Q: What does PET-OMat-S (machine-learned potential) give for In substituting for Mg in MgZnSn2As4 [I-4] (1 in 5)?
A: The substitution energy is 0.6 eV.

Q: What does DFT (LDA) give for Ni5SbGe2S8 [I-4m2] (far configuration)?
A: The density of states within about 0.4 eV of the Fermi level is 0.679 states/eV per atom.

Task: estimate the r2SCAN0 result for the Bi_Pb defect (site 2 of 2) in SnTiPb2O6 [R3] (1 of 8 replaced).
Answer: calculated widest gap near the Fermi level 3.177 eV, calculated gap between filled and empty levels 0.513 eV, net spin moment of the cell 1 μB and largest spin moment on one atom 0.243 μB

Q: What does DFT-r2SCAN give for Cd5Zn3S8 [P3m1]?
A: The lattice constant a is 4.011 Å and the lattice constant c is 26.59 Å.

Q: What does DFT-HSE06 give for the V_S⁰ defect (site 1 of 2) in a sheet of ZrS2Br2 (30-atom host supercell) (remark: doubtful)?
A: The electron affinity is 4.4 eV.

Task: estimate the DD-RSH-CAM result for the V_In⁰ defect (site 2 of 2) in TiIn2ZnO6 [R3] (40-atom host supercell) (remark: doubtful).
Answer: calculated widest gap near the Fermi level 3.492 eV

Task: estimate the DFT-PBEsol result for the Pt_i⁰ defect in PtHfSr2O6 [C2/m] (30-atom host supercell, chemical potentials taken from the elemental phases).
Answer: defect formation energy 5.6 eV

Task: estimate the MS-B86bl result for a (001) film of BaAuGa2 (about 14 Å thick (on the ordered crystal's own axes)).
Answer: work function 3.1 eV

Q: What does SevenNet-0 (machine-learned potential) give for Ti2HfCo6Si6 [Fmmm]?
A: The volume is 13 Å³/atom.

Task: estimate the PBEsol+SOC result for the Gd_Ti defect in LiNbO3-type zinc metatitanate (1 of 8 replaced).
Answer: net spin moment of the cell 6.021 μB, largest spin moment on one atom 6.660 μB and largest orbital moment on one atom, in size 0.006 μB

Task: estimate the SCAN+rVV10 result for the (001) surface of Pt8Ge [I4/mmm] (t_film = 7.9 Å) (remark: doubtful: it includes the strain energy of another functional's geometry).
Answer: surface energy 2.1 J/m2

Task: estimate the TM result for Li substituting for Al (site 4 of 4) in Mo3Al8 [C2/m] (1 in 24).
Answer: density of states within about 0.4 eV of the Fermi level 0.318 states/eV per atom

Task: estimate the DFT-r2SCAN result for the (110) surface of RuMnNbTi [F-43m] (t_film = 6.5 Å) (remark: doubtful).
Answer: net moment 0.4 μB/atom

Q: What does PET-OMat-S (machine-learned potential) give for Fe6Co2PdPtNi2 [Cm]?
A: The energy of formation is 0.0 eV/atom.

Task: estimate the DFT-PBEsol result for the Ni_Sn⁰ defect (site 2 of 2) in Sn2Ag3Ni3 [Pmm2] (32-atom host supercell).
Answer: density of states within about 0.4 eV of the Fermi level 0.714 states/eV per atom

Q: What does DFT-HSE06 give for ZnPd2PtSc4 [C2/m]?
A: The density of states within about 0.4 eV of the Fermi level is 0.504 states/eV per atom.